Task: estimate the PBEsol result for Ni<sub>5</sub>PtFe<sub>2</sub> (Cmmm, orthorhombic) (ε<sub>biax</sub> = +1.5% in the (001) plane).
Answer: density of states within about 0.2 eV of the Fermi level 0.796 states/eV per atom, spin polarisation near the Fermi level -59.82 %, largest spin moment on one atom 2.922 μB, energy relative to the unstrained cell 3.864 meV/atom and mean in-plane stress, positive in tension 3.686 GPa

Task: estimate the r2SCAN result for AlCo<sub>4</sub>W (F-43m, cubic).
Answer: density of states within about 0.2 eV of the Fermi level 1.166 states/eV per atom and spin polarisation near the Fermi level -16.47 %

Task: estimate the LDA result for Sn2S3Te (P3m1).
Answer: density of states within about 0.2 eV of the Fermi level 0.231 states/eV per atom

Task: estimate the r2SCAN result for TaNb2 (Fd-3m).
Answer: density of states within about 0.2 eV of the Fermi level 0.705 states/eV per atom

Q: What does PBEsol give for Cu<sub>7</sub>Hg<sub>3</sub> (C2/m, monoclinic)?
A: The density of states within about 0.2 eV of the Fermi level is 0.277 states/eV per atom.

Task: estimate the LDA result for ordered Hf<sub>0.5</sub>Ti<sub>0.5</sub>SSe (P-3m1, trigonal) (+1% biaxial (0001) strain at constant perpendicular cell length).
Answer: density of states within about 0.2 eV of the Fermi level 0.250 states/eV per atom

Task: estimate the r2SCAN result for AmOCl (P4/nmm, tetragonal) (uniaxial strain ε = +0.75% along [110]) (remark: doubtful).
Answer: density of states within about 0.2 eV of the Fermi level 0.678 states/eV per atom and spin polarisation near the Fermi level 100 %

Q: What does TPSS give for CuV<sub>2</sub> (Fmmm, orthorhombic)?
A: The density of states within about 0.2 eV of the Fermi level is 0.822 states/eV per atom and the mean Fermi velocity is 3.363 10⁵ m/s.

Q: What does WC give for V<sub>2</sub>B (I4/mcm, tetragonal) (pressurized to 10 GPa)?
A: The density of states within about 0.2 eV of the Fermi level is 0.601 states/eV per atom.

Q: What does PBEsol give for MoZrCN (R3m, rhombohedral) (pressurized to 6 GPa)?
A: The density of states within about 0.2 eV of the Fermi level is 0.354 states/eV per atom and the mean Fermi velocity is 5.222 10⁵ m/s.

Task: estimate the vdW-DF-cx result for ε-Pu (remark: not the ground state).
Answer: density of states within about 0.2 eV of the Fermi level 5.609 states/eV per atom, mean Fermi velocity 1.555 10⁵ m/s, spin polarisation near the Fermi level 79.90 % and largest spin moment on one atom 5.392 μB

Q: What does LDA give for Ru<sub>6</sub>Zr<sub>2</sub>C (Fm-3m, cubic) (lattice parameters set to Ti<sub>2</sub>Ru<sub>6</sub>C values)?
A: The density of states within about 0.2 eV of the Fermi level is 0.761 states/eV per atom.

Task: estimate the SOGGA result for Ag<sub>2</sub>Cr (Cmcm, orthorhombic) (lattice parameters set to CrPt<sub>2</sub> values).
Answer: density of states within about 0.2 eV of the Fermi level 0.658 states/eV per atom, spin polarisation near the Fermi level 33.11 % and largest spin moment on one atom 3.458 μB

Task: estimate the PBEsol result for Ti<sub>2</sub>HgC (R-3m, rhombohedral).
Answer: density of states within about 0.2 eV of the Fermi level 0.472 states/eV per atom and mean Fermi velocity 3.450 10⁵ m/s

Task: estimate the rVV10 result for Mn4Co3Ni (I4/mmm).
Answer: density of states within about 0.2 eV of the Fermi level 0.830 states/eV per atom, spin polarisation near the Fermi level 73.27 %, shear modulus (Hill average) 96.47 GPa, Young's modulus (Hill average) 246.2 GPa, elastic constant C11 322.4 GPa and elastic constant C12 92.91 GPa

Q: What does r2SCAN give for Pb<sub>2</sub>Mn<sub>2</sub>Yb (I4/mmm, tetragonal) (remark: not the ground state; doubtful: it relaxed to a cell whose proportions differ from the given one's by over 8%; 4f moments left out)?
A: The density of states within about 0.2 eV of the Fermi level is 0.424 states/eV per atom, the spin polarisation near the Fermi level is -6.55 % and the largest spin moment on one atom is 4.114 μB.

Task: estimate the PBEsol result for NiPt<sub>2</sub>Ru<sub>5</sub> (R-3m, rhombohedral).
Answer: density of states within about 0.2 eV of the Fermi level 1.559 states/eV per atom, spin polarisation near the Fermi level 4.48 % and largest spin moment on one atom 0.421 μB

Q: What does r2SCAN give for SrCaSe4 (C2/m)?
A: The density of states within about 0.2 eV of the Fermi level is 0.426 states/eV per atom, the shear modulus (Hill average) is 13.66 GPa, the Young's modulus (Hill average) is 37.33 GPa, the Poisson's ratio (Hill average) is 0.367, the longitudinal speed of sound in a polycrystal is 3.876 km/s and the transverse speed of sound in a polycrystal is 1.778 km/s.

Q: What does rev-vdW-DF2 give for NbS<sub>2</sub> (R3m, rhombohedral)?
A: The density of states within about 0.2 eV of the Fermi level is 0.683 states/eV per atom.

Task: estimate the r2SCAN result for RuSi (Pmmn).
Answer: density of states within about 0.2 eV of the Fermi level 0.451 states/eV per atom and mean Fermi velocity 4.045 10⁵ m/s

Q: What does HISS give for IrCuMo<sub>4</sub>WTa (Pmm2, orthorhombic) (ε<sub>biax</sub> = +2% in the (010) plane) (remark: doubtful: the average over energy may be far from the value at the Fermi level itself, and can even change the other way)?
A: The density of states within about 0.2 eV of the Fermi level is 0.598 states/eV per atom.

Task: estimate the PBEsol result for ScFeBi<sub>2</sub>O<sub>6</sub> (P4/mmm, tetragonal) (remark: doubtful).
Answer: density of states within about 0.2 eV of the Fermi level 0.500 states/eV per atom and largest spin moment on one atom 1.784 μB

Task: estimate the TM result for D022 Al<sub>3</sub>Ti.
Answer: density of states within about 0.2 eV of the Fermi level 0.431 states/eV per atom and mean Fermi velocity 4.755 10⁵ m/s

Q: What does rev-vdW-DF2 give for PtSeTe (P6<sub>3</sub>mc, hexagonal)?
A: The density of states within about 0.2 eV of the Fermi level is 0.558 states/eV per atom.